Relaxed structures from a DFT study of atomic O adsorbed on Mo(321) precovered with 3.0 (CH3)3CN per nm²

They can include metastable forms and reference structures, such as a clean host or a free molecule. Learned potentials proposed many of the starting structures, and made any amorphous part.

A slab (C20H45Mo99N5O), relaxed in rev-vdW-DF2 with the first 45 atoms held:
170
Lattice="13.6343 0 0 -5.9991 12.2436 0 0 0 25" pbc="T T F"
Mo 0 0 6
Mo 2.363 1.36 6
Mo 4.727 2.721 6
Mo 7.09 4.081 6
Mo 9.453 5.442 6
Mo -1.818 6.802 6
Mo 0.545 8.162 6
Mo 2.909 9.523 6
Mo 5.272 10.883 6
Mo 9.271 0.291 6.841
Mo 11.635 1.652 6.841
Mo 0.364 3.012 6.841
Mo 2.727 4.373 6.841
Mo 5.09 5.733 6.841
Mo 7.453 7.093 6.841
Mo -3.818 8.454 6.841
Mo -1.454 9.814 6.841
Mo 0.909 11.175 6.841
Mo 4.908 0.583 7.683
Mo 7.272 1.943 7.683
Mo 9.635 3.304 7.683
Mo -1.636 4.664 7.683
Mo 0.727 6.025 7.683
Mo 3.09 7.385 7.683
Mo 5.454 8.745 7.683
Mo 7.817 10.106 7.683
Mo -3.454 11.466 7.683
Mo 0.545 0.875 8.525
Mo 2.909 2.235 8.525
Mo 5.272 3.595 8.525
Mo 7.635 4.956 8.525
Mo 9.998 6.316 8.525
Mo -1.272 7.677 8.525
Mo 1.091 9.037 8.525
Mo 3.454 10.397 8.525
Mo 5.817 11.758 8.525
Mo 9.817 1.166 9.366
Mo 12.18 2.526 9.366
Mo 0.909 3.887 9.366
Mo 3.272 5.247 9.366
Mo 5.636 6.608 9.366
Mo 7.999 7.968 9.366
Mo -3.272 9.328 9.366
Mo -0.909 10.689 9.366
Mo 1.454 12.049 9.366
Mo 3.092 0.1 10.232
Mo 5.453 1.48 10.213
Mo 7.811 2.832 10.211
Mo 10.181 4.198 10.21
Mo -1.093 5.551 10.201
Mo 1.284 6.915 10.224
Mo 3.655 8.286 10.239
Mo 6.01 9.634 10.236
Mo -5.252 10.996 10.211
Mo 8.208 5.865 11.033
Mo -0.683 8.571 11.035
Mo 12.396 0.422 11.055
Mo 1.129 1.772 11.09
Mo 3.476 3.13 11.064
Mo 5.831 4.492 11.091
Mo -3.069 7.22 11.056
Mo 1.67 9.913 11.072
Mo 4.04 11.311 11.069
Mo 7.992 0.691 11.846
Mo 10.34 2.072 11.895
Mo -0.89 3.429 11.893
Mo 1.465 4.769 11.878
Mo 3.812 6.131 11.929
Mo 6.198 7.494 11.93
Mo 8.568 8.879 11.909
Mo -2.676 10.213 11.895
Mo -0.336 11.576 11.907
Mo 8.393 3.703 12.738
Mo 10.711 5.098 12.749
Mo -0.541 6.45 12.74
Mo 3.749 0.977 12.776
Mo 6.04 2.381 12.78
Mo 1.831 7.778 12.784
Mo 6.623 10.527 12.756
Mo 4.187 9.187 12.852
Mo -4.683 11.911 12.871
Mo 12.793 1.285 13.51
Mo 1.629 2.547 13.534
Mo 6.419 5.351 13.457
Mo 8.716 6.692 13.521
Mo -2.473 8.06 13.46
Mo 2.239 10.834 13.451
Mo 4.549 12.182 13.456
Mo 3.938 3.905 13.587
Mo -0.163 9.42 13.57
Mo 6.298 0.151 14.241
Mo -0.441 4.252 14.213
Mo 1.809 5.519 14.24
Mo -4.439 9.614 14.225
Mo 10.871 2.927 14.321
Mo 4.307 6.764 14.334
Mo 6.643 8.35 14.334
Mo -2.19 10.995 14.294
Mo 8.519 1.54 14.352
N 0.868 0.886 14.586
O 4.75 8.64 14.808
N 3.56 5.157 15.32
N 8.445 7.962 15.265
N -0.37 10.673 15.306
N 9.691 2.278 15.794
H 10.363 6.04 15.938
H 8.157 10.741 15.988
H 6.698 11.741 16.046
C 0.918 0.646 16.053
H 3.035 1.225 16.128
H -2.692 7.721 16.073
H 1.792 9.119 16.058
H 2.162 10.861 16.24
H -3.28 11.687 16.166
H 7.979 5.508 16.318
H 0.716 2.791 16.435
H 5.963 4.58 16.396
C 7.727 11.661 16.43
C 2.363 0.447 16.519
H -0.796 1.871 16.531
H 4.971 3.114 16.471
C -3.339 6.957 16.543
C 8.852 7.47 16.616
H -0.506 8.241 16.557
C 1.591 10.015 16.669
C 0.087 10.332 16.683
C 0.277 1.841 16.776
C 3.85 4.958 16.77
C 5.117 4.111 16.92
H 2.586 3.226 17.017
H 4.834 6.915 16.973
C 7.937 6.327 17.054
H 6.895 6.672 17.13
H 6.302 0.193 17.198
C -0.671 9.112 17.211
H -1.751 9.32 17.247
H 7.525 1.752 17.259
C 9.641 2.26 17.262
H 1.738 4.774 17.288
H 3.091 6.921 17.35
H 9.466 0.089 17.355
H 11.141 0.681 17.42
H 7.855 3.492 17.392
C 2.686 4.231 17.44
C 4.019 6.333 17.437
H -4.187 9.427 17.379
H 11.581 3.236 17.541
H 10.195 4.348 17.496
H -2.934 6.751 17.548
H 7.71 11.523 17.523
H 2.432 0.416 17.619
C 8.758 8.608 17.639
C -0.188 11.535 17.596
C 8.193 2.5 17.713
H 7.735 9.012 17.68
H 1.97 9.836 17.689
H -1.268 11.736 17.66
C 10.115 0.881 17.756
C 10.533 3.364 17.846
H 0.392 1.761 17.869
H 5.383 3.986 17.982
H 8.245 5.937 18.038
H -0.333 8.857 18.229
H 2.864 4.138 18.523
H 4.262 6.22 18.506
H 9.026 8.238 18.641
H 0.194 11.357 18.614
H 8.102 2.43 18.809
H 10.09 0.836 18.857
H 10.492 3.352 18.948

A slab (C20H45Mo99N5O), relaxed in rev-vdW-DF2 with the first 45 atoms held:
170
Lattice="13.6343 0 0 -5.9991 12.2436 0 0 0 25" pbc="T T F"
Mo 0 0 6
Mo 2.363 1.36 6
Mo 4.727 2.721 6
Mo 7.09 4.081 6
Mo 9.453 5.442 6
Mo -1.818 6.802 6
Mo 0.545 8.162 6
Mo 2.909 9.523 6
Mo 5.272 10.883 6
Mo 9.271 0.291 6.841
Mo 11.635 1.652 6.841
Mo 0.364 3.012 6.841
Mo 2.727 4.373 6.841
Mo 5.09 5.733 6.841
Mo 7.453 7.093 6.841
Mo -3.818 8.454 6.841
Mo -1.454 9.814 6.841
Mo 0.909 11.175 6.841
Mo 4.908 0.583 7.683
Mo 7.272 1.943 7.683
Mo 9.635 3.304 7.683
Mo -1.636 4.664 7.683
Mo 0.727 6.025 7.683
Mo 3.09 7.385 7.683
Mo 5.454 8.745 7.683
Mo 7.817 10.106 7.683
Mo -3.454 11.466 7.683
Mo 0.545 0.875 8.525
Mo 2.909 2.235 8.525
Mo 5.272 3.595 8.525
Mo 7.635 4.956 8.525
Mo 9.998 6.316 8.525
Mo -1.272 7.677 8.525
Mo 1.091 9.037 8.525
Mo 3.454 10.397 8.525
Mo 5.817 11.758 8.525
Mo 9.817 1.166 9.366
Mo 12.18 2.526 9.366
Mo 0.909 3.887 9.366
Mo 3.272 5.247 9.366
Mo 5.636 6.608 9.366
Mo 7.999 7.968 9.366
Mo -3.272 9.328 9.366
Mo -0.909 10.689 9.366
Mo 1.454 12.049 9.366
Mo 3.108 0.118 10.218
Mo 5.452 1.464 10.237
Mo 7.809 2.839 10.218
Mo 10.171 4.187 10.211
Mo -1.097 5.56 10.208
Mo 1.271 6.908 10.202
Mo 3.65 8.265 10.23
Mo 6.007 9.639 10.222
Mo -5.253 11.004 10.229
Mo -3.066 7.219 11.029
Mo 1.68 9.936 11.034
Mo 12.396 0.422 11.068
Mo 1.122 1.771 11.066
Mo 3.484 3.14 11.1
Mo 5.831 4.495 11.065
Mo 8.195 5.84 11.08
Mo -0.71 8.576 11.059
Mo 4.017 11.282 11.069
Mo 8.021 0.693 11.913
Mo 10.356 2.045 11.851
Mo -0.941 3.431 11.895
Mo 1.445 4.774 11.865
Mo 3.812 6.137 11.922
Mo 6.19 7.491 11.913
Mo 8.563 8.848 11.899
Mo -2.71 10.24 11.905
Mo -0.321 11.573 11.897
Mo 10.75 5.061 12.744
Mo -0.537 6.45 12.742
Mo 1.827 7.801 12.715
Mo 6.098 2.341 12.783
Mo 8.398 3.737 12.779
Mo 4.214 9.134 12.817
Mo 6.567 10.533 12.761
Mo -4.695 11.839 12.783
Mo 3.667 1.033 12.867
Mo 8.784 6.687 13.449
Mo -0.113 9.425 13.45
Mo 12.896 1.273 13.453
Mo 1.518 2.675 13.514
Mo 3.986 3.944 13.52
Mo -2.571 8.048 13.534
Mo 4.602 12.158 13.47
Mo 6.294 5.314 13.594
Mo 2.197 10.772 13.57
Mo 8.656 1.512 14.232
Mo 6.773 8.289 14.224
Mo -2.097 10.961 14.227
Mo 6.156 0.103 14.298
Mo -0.404 4.277 14.32
Mo 1.866 5.66 14.313
Mo -4.626 9.626 14.277
Mo 10.875 2.892 14.36
Mo 4.241 6.927 14.385
N 3.233 2.258 14.568
N 6.057 6.614 15.291
N -2.788 9.295 15.292
N 1.982 12.044 15.305
O 2.851 6.603 15.695
N -1.57 3.596 15.802
H -0.862 7.37 15.884
H -0.219 9.036 15.934
H -3.273 12.147 15.94
C 3.312 2.011 16.034
H 5.466 2.431 16.046
H 4.324 10.803 15.999
H 5.012 0.664 16.112
H 1.371 1.018 16.088
H 8.525 6.208 16.158
H 10.446 0.309 16.368
C 2.405 0.845 16.426
H 7.682 4.658 16.37
H 2.132 9.556 16.442
C 4.751 1.702 16.458
H 1.758 3.434 16.531
H 3.377 4.151 16.484
H -3.182 6.897 16.521
C -0.86 8.304 16.467
C -2.28 8.862 16.626
C 6.43 6.404 16.72
C 3.988 11.599 16.688
C 2.456 11.705 16.678
C 2.816 3.257 16.781
C 7.776 5.68 16.772
H 7.236 8.438 16.893
H 5.349 4.551 16.975
C 1.864 10.37 17.137
C -3.182 7.767 17.196
H 0.77 10.441 17.187
H -1.615 10.857 17.219
H 12.123 1.396 17.341
H 8.332 1.56 17.276
C -1.58 3.577 17.27
H 9.42 8.132 17.299
H 0.083 2.179 17.446
H 10.005 2.853 17.36
H 10.16 4.627 17.406
C 5.395 5.543 17.445
H 4.397 6 17.412
C 6.505 7.78 17.403
H -0.383 8.108 17.442
H 5.521 8.275 17.37
H 2.419 0.686 17.516
H 0.275 4.723 17.47
H -1.206 5.708 17.489
C 8.004 0.572 17.639
H 4.849 1.673 17.555
C -2.27 10.053 17.593
H 6.908 0.588 17.724
H -3.284 10.46 17.716
H 4.365 11.36 17.696
C -0.966 2.255 17.759
C 10.604 3.687 17.758
C -0.768 4.758 17.82
H 8.152 5.624 17.806
H 2.902 3.128 17.872
H 2.24 10.106 18.139
H -2.826 7.443 18.188
H 5.692 5.409 18.497
H 6.816 7.684 18.456
H 8.426 0.416 18.644
H -1.897 9.74 18.581
H -1.007 2.198 18.859
H 10.551 3.659 18.859
H -0.76 4.743 18.923

A slab (C20H45Mo99N5O), relaxed in rev-vdW-DF2 with the first 45 atoms held:
170
Lattice="13.6343 0 0 -5.9991 12.2436 0 0 0 25" pbc="T T F"
Mo 0 0 6
Mo 2.363 1.36 6
Mo 4.727 2.721 6
Mo 7.09 4.081 6
Mo 9.453 5.442 6
Mo -1.818 6.802 6
Mo 0.545 8.162 6
Mo 2.909 9.523 6
Mo 5.272 10.883 6
Mo 9.271 0.291 6.841
Mo 11.635 1.652 6.841
Mo 0.364 3.012 6.841
Mo 2.727 4.373 6.841
Mo 5.09 5.733 6.841
Mo 7.453 7.093 6.841
Mo -3.818 8.454 6.841
Mo -1.454 9.814 6.841
Mo 0.909 11.175 6.841
Mo 4.908 0.583 7.683
Mo 7.272 1.943 7.683
Mo 9.635 3.304 7.683
Mo -1.636 4.664 7.683
Mo 0.727 6.025 7.683
Mo 3.09 7.385 7.683
Mo 5.454 8.745 7.683
Mo 7.817 10.106 7.683
Mo -3.454 11.466 7.683
Mo 0.545 0.875 8.525
Mo 2.909 2.235 8.525
Mo 5.272 3.595 8.525
Mo 7.635 4.956 8.525
Mo 9.998 6.316 8.525
Mo -1.272 7.677 8.525
Mo 1.091 9.037 8.525
Mo 3.454 10.397 8.525
Mo 5.817 11.758 8.525
Mo 9.817 1.166 9.366
Mo 12.18 2.526 9.366
Mo 0.909 3.887 9.366
Mo 3.272 5.247 9.366
Mo 5.636 6.608 9.366
Mo 7.999 7.968 9.366
Mo -3.272 9.328 9.366
Mo -0.909 10.689 9.366
Mo 1.454 12.049 9.366
Mo 3.085 0.111 10.211
Mo 5.454 1.477 10.211
Mo 7.812 2.83 10.199
Mo 10.192 4.195 10.223
Mo -1.07 5.564 10.241
Mo 1.283 6.913 10.237
Mo 3.656 8.275 10.208
Mo 6.002 9.625 10.229
Mo -5.271 11.004 10.211
Mo 3.48 3.144 11.034
Mo 8.222 5.851 11.032
Mo 12.385 0.414 11.069
Mo 1.104 1.773 11.091
Mo 5.836 4.499 11.055
Mo -3.054 7.191 11.073
Mo -0.684 8.588 11.07
Mo 1.671 9.945 11.056
Mo 4.038 11.295 11.089
Mo -2.732 10.211 11.845
Mo 8.015 0.705 11.893
Mo 10.368 2.05 11.869
Mo -0.914 3.41 11.941
Mo 1.475 4.776 11.932
Mo 3.841 6.157 11.904
Mo 6.237 7.496 11.889
Mo 8.572 8.855 11.907
Mo -0.384 11.591 11.899
Mo 3.665 0.985 12.737
Mo 8.358 3.735 12.733
Mo 5.98 2.376 12.751
Mo 10.737 5.059 12.778
Mo 1.895 7.807 12.758
Mo 6.661 10.502 12.774
Mo -4.684 11.909 12.784
Mo -0.535 6.455 12.864
Mo 4.226 9.193 12.853
Mo 1.69 2.635 13.459
Mo 3.989 3.971 13.529
Mo 6.438 5.345 13.461
Mo -2.482 8.11 13.451
Mo -0.172 9.458 13.459
Mo 2.075 10.804 13.526
Mo 4.536 12.072 13.532
Mo 12.843 1.185 13.594
Mo 8.738 6.701 13.57
Mo 8.452 1.523 14.204
Mo 10.7 2.802 14.223
Mo 4.468 6.899 14.201
Mo -4.425 9.676 14.239
Mo 6.144 0.2 14.33
Mo 1.93 5.629 14.343
Mo 6.72 8.297 14.3
Mo -2.211 11.057 14.344
Mo -0.419 4.027 14.357
N 3.804 10.4 14.581
O 0.036 5.901 14.822
N 12.409 2.459 15.337
N 3.749 5.266 15.265
N 8.559 7.944 15.301
N -1.061 11.818 15.791
H 5.584 3.288 15.921
H 3 8.142 15.915
H 6.088 10.284 15.948
H 6.296 4.925 15.959
H -2.946 6.302 16.015
H 5.423 8.575 16.05
C 3.905 10.13 16.04
H -2.505 8.033 16.146
H 1.849 9.447 16.206
C 5.314 9.64 16.403
H 12.316 0.05 16.514
H 3.1 3 16.502
C 5.615 4.23 16.491
C 2.862 9.095 16.461
H 4.306 12.216 16.499
H 0.36 0.613 16.61
C 4.221 4.85 16.62
H 8.395 5.521 16.567
C -3.097 7.218 16.61
H 2.591 11.765 16.594
C 9.047 7.593 16.665
C 12.522 2.199 16.8
C 3.616 11.423 16.815
H 0.897 2.957 16.916
C 12.983 0.755 17.025
H 10.351 1.908 16.989
H 3.14 0.996 17.228
C 3.258 3.827 17.213
C 8.264 6.4 17.219
H 4.963 6.827 17.181
H -4.239 9.679 17.18
H -3.343 11.534 17.173
H -0.349 4.198 17.258
H 7.192 6.635 17.273
C -1.186 11.844 17.253
C -0.069 3.139 17.4
H 10.914 3.557 17.356
H 2.292 4.306 17.42
H -1.571 9.701 17.378
H 5.602 1.619 17.455
C 11.163 2.487 17.457
H 6.06 4.034 17.481
H 2.92 8.898 17.544
H 5.471 9.604 17.493
H 0.146 10.142 17.534
H 6.831 0.341 17.617
C 4.271 6.06 17.561
H -2.692 7.05 17.623
C 8.849 8.81 17.58
H 7.783 9.077 17.646
C -2.627 12.241 17.62
H 3.274 6.51 17.666
C -0.877 10.441 17.803
C 5.793 0.615 17.857
H 3.717 11.271 17.901
H 13.005 0.511 18.1
H 3.649 3.417 18.157
H 8.616 6.142 18.231
H 11.187 2.239 18.53
H 0.047 2.961 18.482
H 4.619 5.75 18.559
H 9.222 8.607 18.596
H -2.772 12.242 18.713
H -0.972 10.426 18.901
H 5.689 0.651 18.953

A slab (C20H45Mo99N5O), relaxed in rev-vdW-DF2 with the first 45 atoms held:
170
Lattice="13.6343 0 0 -5.9991 12.2436 0 0 0 25" pbc="T T F"
Mo 0 0 6
Mo 2.363 1.36 6
Mo 4.727 2.721 6
Mo 7.09 4.081 6
Mo 9.453 5.442 6
Mo -1.818 6.802 6
Mo 0.545 8.162 6
Mo 2.909 9.523 6
Mo 5.272 10.883 6
Mo 9.271 0.291 6.841
Mo 11.635 1.652 6.841
Mo 0.364 3.012 6.841
Mo 2.727 4.373 6.841
Mo 5.09 5.733 6.841
Mo 7.453 7.093 6.841
Mo -3.818 8.454 6.841
Mo -1.454 9.814 6.841
Mo 0.909 11.175 6.841
Mo 4.908 0.583 7.683
Mo 7.272 1.943 7.683
Mo 9.635 3.304 7.683
Mo -1.636 4.664 7.683
Mo 0.727 6.025 7.683
Mo 3.09 7.385 7.683
Mo 5.454 8.745 7.683
Mo 7.817 10.106 7.683
Mo -3.454 11.466 7.683
Mo 0.545 0.875 8.525
Mo 2.909 2.235 8.525
Mo 5.272 3.595 8.525
Mo 7.635 4.956 8.525
Mo 9.998 6.316 8.525
Mo -1.272 7.677 8.525
Mo 1.091 9.037 8.525
Mo 3.454 10.397 8.525
Mo 5.817 11.758 8.525
Mo 9.817 1.166 9.366
Mo 12.18 2.526 9.366
Mo 0.909 3.887 9.366
Mo 3.272 5.247 9.366
Mo 5.636 6.608 9.366
Mo 7.999 7.968 9.366
Mo -3.272 9.328 9.366
Mo -0.909 10.689 9.366
Mo 1.454 12.049 9.366
Mo 3.085 0.111 10.211
Mo 5.455 1.478 10.21
Mo 7.815 2.83 10.201
Mo 10.191 4.194 10.224
Mo -1.072 5.565 10.239
Mo 1.283 6.913 10.236
Mo 3.656 8.275 10.211
Mo 6 9.623 10.232
Mo -5.273 11.003 10.213
Mo 3.481 3.144 11.033
Mo 8.224 5.851 11.035
Mo 12.383 0.409 11.063
Mo 1.105 1.771 11.091
Mo 5.839 4.499 11.056
Mo -3.056 7.192 11.072
Mo -0.686 8.59 11.069
Mo 1.671 9.945 11.055
Mo 4.037 11.295 11.09
Mo -2.733 10.213 11.846
Mo 8.018 0.708 11.893
Mo 10.373 2.049 11.878
Mo -0.915 3.411 11.929
Mo 1.471 4.773 11.93
Mo 3.842 6.158 11.909
Mo 6.232 7.492 11.895
Mo 8.571 8.856 11.907
Mo -0.386 11.595 11.895
Mo 3.666 0.983 12.738
Mo 5.984 2.378 12.75
Mo 8.366 3.729 12.74
Mo 10.738 5.058 12.783
Mo 1.897 7.807 12.756
Mo 6.658 10.499 12.776
Mo -4.686 11.904 12.78
Mo -0.54 6.466 12.852
Mo 4.225 9.19 12.871
Mo 1.693 2.631 13.457
Mo 3.99 3.972 13.521
Mo 6.435 5.34 13.46
Mo -2.488 8.114 13.451
Mo -0.178 9.462 13.456
Mo 2.067 10.808 13.511
Mo 4.537 12.07 13.534
Mo 12.846 1.185 13.587
Mo 8.745 6.699 13.57
Mo 8.467 1.532 14.213
Mo 10.717 2.799 14.239
Mo 4.469 6.894 14.225
Mo -4.428 9.674 14.24
Mo 6.144 0.206 14.321
Mo -0.42 4.043 14.334
Mo 1.916 5.63 14.334
Mo 6.719 8.274 14.294
Mo -2.206 11.063 14.352
N 3.777 10.409 14.586
O 0.024 5.919 14.808
N -1.167 2.437 15.319
N 3.718 5.242 15.265
N 8.539 7.951 15.306
N -1.037 11.804 15.795
H 5.64 3.324 15.94
H 3.439 8.018 15.99
H 1.975 9.014 16.042
H 6.214 5.007 16.078
H -2.945 6.378 16.058
C 3.828 10.167 16.052
H 5.944 10.751 16.129
H -2.558 8.116 16.232
H 5.632 8.969 16.164
H 3.253 2.786 16.311
H 9.619 0.068 16.437
H 1.233 1.856 16.399
C 3.004 8.938 16.429
H 0.238 0.392 16.471
C 5.567 4.241 16.546
C 5.274 9.97 16.519
H 2.111 11.387 16.532
C 4.123 4.749 16.616
H 8.383 5.526 16.565
C -3.137 7.278 16.666
C 8.997 7.611 16.682
C -0.878 2.237 16.769
C 3.184 11.36 16.777
C 0.386 1.389 16.921
H 11.487 0.508 17.018
H 0.109 4.193 16.973
C 3.209 3.603 17.05
H 2.168 3.946 17.127
C 8.228 6.401 17.216
H -4.392 9.714 17.192
H 10.642 2.058 17.285
H -1.635 4.202 17.347
H 7.15 6.62 17.255
H -3.21 11.301 17.256
C -1.089 11.785 17.262
H 3.137 0.793 17.392
C 11.589 1.514 17.439
C -0.707 3.613 17.436
H 4.712 6.705 17.388
H -1.288 9.617 17.357
H 0.394 10.19 17.416
H 6.859 0.499 17.546
H 5.484 1.625 17.497
H 2.983 8.8 17.522
H 5.97 4.035 17.552
C 4.023 5.884 17.642
C 8.737 8.82 17.592
H 5.341 9.938 17.619
H 2.999 6.287 17.68
H -2.758 7.1 17.686
H 7.66 9.037 17.652
C -2.534 12.04 17.712
C 5.812 0.638 17.848
C -0.629 10.402 17.755
H 3.299 11.28 17.87
H 0.65 1.262 17.983
H 3.518 3.21 18.032
H 8.567 6.145 18.234
H 11.765 1.422 18.523
H -0.467 3.5 18.505
H 4.286 5.512 18.644
H 9.115 8.639 18.61
H -2.627 11.969 18.809
H 5.766 0.627 18.949
H -0.65 10.358 18.856

A slab (C20H45Mo99N5), relaxed in rev-vdW-DF2 with the first 45 atoms held:
169
Lattice="13.6343 0 0 -5.9991 12.2436 0 0 0 25" pbc="T T F"
Mo 0 0 6
Mo 2.363 1.36 6
Mo 4.727 2.721 6
Mo 7.09 4.081 6
Mo 9.453 5.442 6
Mo -1.818 6.802 6
Mo 0.545 8.162 6
Mo 2.909 9.523 6
Mo 5.272 10.883 6
Mo 9.271 0.291 6.841
Mo 11.635 1.652 6.841
Mo 0.364 3.012 6.841
Mo 2.727 4.373 6.841
Mo 5.09 5.733 6.841
Mo 7.453 7.093 6.841
Mo -3.818 8.454 6.841
Mo -1.454 9.814 6.841
Mo 0.909 11.175 6.841
Mo 4.908 0.583 7.683
Mo 7.272 1.943 7.683
Mo 9.635 3.304 7.683
Mo -1.636 4.664 7.683
Mo 0.727 6.025 7.683
Mo 3.09 7.385 7.683
Mo 5.454 8.745 7.683
Mo 7.817 10.106 7.683
Mo -3.454 11.466 7.683
Mo 0.545 0.875 8.525
Mo 2.909 2.235 8.525
Mo 5.272 3.595 8.525
Mo 7.635 4.956 8.525
Mo 9.998 6.316 8.525
Mo -1.272 7.677 8.525
Mo 1.091 9.037 8.525
Mo 3.454 10.397 8.525
Mo 5.817 11.758 8.525
Mo 9.817 1.166 9.366
Mo 12.18 2.526 9.366
Mo 0.909 3.887 9.366
Mo 3.272 5.247 9.366
Mo 5.636 6.608 9.366
Mo 7.999 7.968 9.366
Mo -3.272 9.328 9.366
Mo -0.909 10.689 9.366
Mo 1.454 12.049 9.366
Mo 3.091 0.102 10.238
Mo 5.449 1.479 10.217
Mo 7.812 2.827 10.212
Mo 10.184 4.197 10.212
Mo -1.092 5.552 10.201
Mo 1.281 6.911 10.222
Mo 3.646 8.28 10.22
Mo 6.021 9.644 10.229
Mo -5.253 10.999 10.218
Mo 8.21 5.859 11.031
Mo -0.685 8.573 11.039
Mo 12.392 0.416 11.067
Mo 1.125 1.775 11.097
Mo 3.476 3.131 11.073
Mo 5.835 4.481 11.08
Mo -3.073 7.218 11.063
Mo 1.655 9.921 11.069
Mo 4.034 11.307 11.069
Mo 7.995 0.688 11.85
Mo 10.338 2.074 11.899
Mo -0.886 3.434 11.9
Mo 1.468 4.779 11.888
Mo 3.827 6.131 11.911
Mo 6.201 7.488 11.897
Mo 8.564 8.883 11.911
Mo -2.685 10.215 11.902
Mo -0.34 11.578 11.915
Mo 8.389 3.705 12.742
Mo -0.532 6.46 12.746
Mo 3.738 0.982 12.789
Mo 6.039 2.376 12.785
Mo 10.722 5.099 12.754
Mo 1.844 7.793 12.788
Mo 4.205 9.176 12.758
Mo 6.577 10.481 12.787
Mo -4.694 11.914 12.876
Mo 6.417 5.326 13.444
Mo 12.787 1.286 13.518
Mo 1.632 2.567 13.542
Mo 8.708 6.692 13.537
Mo -2.478 8.061 13.464
Mo 2.242 10.806 13.467
Mo 4.536 12.155 13.461
Mo 3.942 3.952 13.595
Mo -0.161 9.42 13.575
Mo 6.295 0.147 14.238
Mo -0.429 4.274 14.223
Mo 4.394 6.907 14.219
Mo -4.463 9.599 14.24
Mo 10.876 2.925 14.319
Mo 1.837 5.552 14.252
Mo 6.631 8.254 14.273
Mo -2.209 10.983 14.298
Mo 8.522 1.536 14.351
N 0.865 0.898 14.587
N 3.607 5.288 15.299
N 8.448 7.937 15.302
N -0.392 10.68 15.311
N 9.694 2.277 15.792
H 10.383 6.029 15.947
H 8.135 10.765 15.992
C 0.921 0.665 16.056
H 3.04 1.237 16.13
H -2.659 7.707 16.05
H 1.792 9.176 16.084
H 6.688 11.78 16.07
H -3.281 11.698 16.156
H 2.13 10.921 16.275
H 0.768 2.813 16.445
H 5.994 4.693 16.362
H 8.01 5.512 16.406
C 7.721 11.69 16.442
C 2.366 0.458 16.516
H -0.768 1.93 16.53
H 4.999 3.228 16.463
C -3.299 6.952 16.545
C 8.896 7.473 16.645
H -0.494 8.255 16.575
C 3.887 5.079 16.744
C 1.568 10.066 16.696
C 0.06 10.357 16.694
C 0.303 1.873 16.779
C 5.152 4.231 16.897
H 4.855 7.039 16.915
H 2.625 3.342 16.993
C 7.989 6.342 17.131
H 6.221 0.229 17.193
H 6.952 6.693 17.229
C -0.68 9.127 17.224
H 7.53 1.725 17.254
C 9.638 2.262 17.259
H 1.771 4.889 17.257
H 3.122 7.035 17.335
H -1.763 9.315 17.252
H -4.129 9.45 17.348
H 9.49 0.089 17.355
H 11.157 0.704 17.433
H 7.835 3.472 17.366
C 2.722 4.349 17.413
C 4.057 6.456 17.41
H 11.568 3.254 17.545
H 10.174 4.356 17.489
H -2.868 6.755 17.541
H 7.714 11.549 17.535
H 2.435 0.418 17.616
C 8.831 8.632 17.649
C -0.244 11.56 17.599
C 8.185 2.488 17.701
H 7.807 9.031 17.713
H 1.938 9.889 17.72
H -1.327 11.732 17.665
C 10.124 0.891 17.76
C 10.517 3.377 17.844
H 0.411 1.786 17.873
H 5.429 4.118 17.959
H 8.322 5.963 18.111
H -0.343 8.883 18.245
H 2.893 4.259 18.498
H 4.322 6.353 18.475
H 9.134 8.287 18.65
H 0.147 11.397 18.616
H 8.09 2.43 18.798
H 10.091 0.849 18.86
H 10.47 3.368 18.945
